Task: estimate the r2SCAN+rVV10 result for Ni<sub>5</sub>Ga<sub>2</sub>Te<sub>4</sub> (No. 164).
Answer: formation energy per atom -0.2 eV atom⁻¹

Q: What does r2SCAN meta-GGA give for Mo<sub>2</sub>FeNi<sub>6</sub> (No. 12)?
A: The mean atoms-in-molecules (AIM) basin volume for Mo is 13.2 Å3, the mean atoms-in-molecules (AIM) basin volume for Fe is 10.7 Å3 and the mean atoms-in-molecules (AIM) basin volume for Ni is 11.3 Å3.

Task: estimate the r2SCAN meta-GGA result for ScMgRu (No. 63).
Answer: ε<sub>1</sub> at 633 nm 1.4 and imaginary part of the dielectric function at 633 nm 18

Task: estimate the r2SCAN meta-GGA result for MnTa<sub>2</sub>Te<sub>4</sub> (No. 12).
Answer: density of states at the Fermi energy 0.30 per eV per atom

Q: What does r2SCAN meta-GGA give for Y<sub>3</sub>Si<sub>3</sub>O<sub>10</sub>F (No. 14)?
A: The rigidity modulus is 60.5 GPa, the elastic modulus (E) is 157 GPa, the ν is 0.30, the crystal density is 4.18 g/cm³, the incompressibility K is 129 GPa and the universal anisotropic index is 0.54.

Q: What does r2SCAN+rVV10 give for NaTlAl<sub>2</sub>Cl<sub>8</sub> (No. 148)?
A: The valence-band separation E<sub>v1</sub> − E<sub>v2</sub> is 0.00 eV.

Task: estimate the r2SCAN meta-GGA result for La<sub>2</sub>Ni<sub>3</sub>ZnGa<sub>4</sub> (No. 115).
Answer: main component V<sub>zz</sub> of the EFG tensor at La 6.32 ×10²¹ V/m², η<sub>Q</sub>(La) 0.03, size of the La NMR quadrupolar coupling C<sub>Q</sub> 31.5 MHz, highest nuclear quadrupole resonance frequency of lanthanum 6.74 MHz, main component V<sub>zz</sub> of the EFG tensor at Zn -0.76 ×10²¹ V/m² and η<sub>Q</sub>(Zn) 0.00

Task: estimate the r2SCAN meta-GGA result for Hf<sub>2</sub>Zr<sub>3</sub>Co<sub>2</sub> (No. 12).
Answer: mean atoms-in-molecules (AIM) basin volume for Hf 19.8 Å3, mean atoms-in-molecules (AIM) basin volume for Zr 17.7 Å3 and mean atoms-in-molecules (AIM) basin volume for Co 20.9 Å3

Task: estimate the r2SCAN meta-GGA result for ordered Zr<sub>0.8</sub>Ti<sub>0.2</sub>Ru (No. 123).
Answer: mean atoms-in-molecules (AIM) basin volume for Zr 12.9 Å3, mean atoms-in-molecules (AIM) basin volume for Ti 9.8 Å3 and mean atoms-in-molecules (AIM) basin volume for Ru 21.2 Å3

Task: estimate the r2SCAN meta-GGA result for MoPd<sub>12</sub>Al<sub>3</sub> (No. 123).
Answer: per-atom electron population of the occupied Mo(4d) states 5.0, occupied Mo 4d band center relative to the Fermi level -3.11 eV, per-atom electron population of the occupied Pd(4d) states 9.3, occupied Pd 4d band center relative to the Fermi level -3.02 eV, per-atom electron population of the occupied Al(3p) states 1.9 and occupied Al 3p band center relative to the Fermi level -3.90 eV

Q: What does r2SCAN+U give for BaLaCoNbO6 (P1)?
A: The E<sub>hull</sub> is 26 meV atom⁻¹ and the crystal density is 6.58 g/cm³.

Task: estimate the r2SCAN meta-GGA result for Hf<sub>3</sub>Fe<sub>2</sub>Zn<sub>3</sub> (No. 189).
Answer: site-projected magnetic moment of Hf -0.17 Bohr magnetons and site-projected magnetic moment of Fe 2.06 Bohr magnetons

Task: estimate the r2SCAN+rVV10 result for VW<sub>4</sub>Se<sub>10</sub> (No. 160).
Answer: rigidity modulus 33.6 GPa, elastic modulus (E) 82.5 GPa, ν 0.23, crystal density 8.45 g/cm³, incompressibility K 37.3 GPa and universal anisotropic index 5.1

Q: What does r2SCAN meta-GGA give for SrPt<sub>2</sub>AlSn (No. 11)?
A: The worst-axis ρ<sub>0λ</sub> is 20.7 ×10⁻¹⁶ Ω m².

Q: What does r2SCAN meta-GGA give for FeAgAl<sub>2</sub> (No. 123)?
A: The L* (CIELAB colour) is 73, the a* is 6, the yellowness (b*) is -3 and the CIELAB chroma C* is 6.

Task: estimate the r2SCAN+rVV10 result for Rb<sub>2</sub>Hg<sub>2</sub>Bi (No. 71).
Answer: unscreened Drude plasma energy 3.75 eV, minimum unscreened ħω_p over polarizations 0.42 eV, lowest-energy plasmon 7.10 eV, solar energy absorption of an opaque layer 56 %, fraction of daylight transmitted by a 10-nm-thick film 28 % and spectral width of the hyperbolic regime 1.82 eV